With HSE12s, we obtain for GaAlNb5Ta3Ge2 (P1, No. 1) a theoretical bandgap energy of 0.00 eV.